Calculated properties

Task: estimate the r2SCAN result for the bcc W(110)/W(110) interface with 3.5 × 10¹⁴ C atoms/cm² between the two sides (stacking from bottom to top, close-packed rows parallel) (remark: an idealized interface).
Answer: Bader charge per area on the C (positive = electron loss) -6.0 e/nm²

Q: What does r2SCAN give for a copper-on-gallium substitution in beta-Ga<sub>2</sub>O<sub>3</sub> (space group No. 12) (uncharged, at the octahedral gallium position, 2 unpaired e⁻)?
A: The nearest-neighbor Cu–O distance is 1.95 Å, the spring constant for stretching between copper and the closest oxygen atom is 6.0 eV/Å², the distance from Cu to each of its 2nd to 3rd closest O neighbors is 1.98 Å, the k<sub>stretch</sub>(Cu–O) for the 2nd–3rd closest O atoms to Cu is 4.8 eV/Å², the Cu–O distance (4th nearest O atom) is 2.00 Å and the bond-stretching force constant k between Cu and its 4th closest O atom is 4.1 eV/Å².

Q: What does ωB97X-D3(BJ) give for the transition state of the gas-phase ligand exchange MoH2Cp2 + Zn(C2H5)2 → MoH(C2H5)Cp2 + ZnH(C2H5) (S = 0 pathway)?
A: The incipient Zn–H bond distance is 1.91 Å and the Mayer bond index for the forming Zn-H bond is 0.24.

Task: estimate the transition-state theory on PBE0-D3(BJ) result for the gas-phase reaction Y(OiPr)3 + NH3 → Y(NH2)(OiPr)2 + iPrOH (remark: not checked against measurements; the saddle lies below the separated products; the reactants first form a complex; the barrier from the reactants' complex may be much higher).
Answer: log10 of the pseudo-first-order rate constant in s⁻¹ at 100 Pa of co-reactant and 200 °C -0.7, log10 of the pseudo-first-order rate constant in s⁻¹ at 100 Pa of co-reactant and 300 °C 0.9 and log10 of the pseudo-first-order rate constant in s⁻¹ at 100 Pa of co-reactant and 400 °C 2.0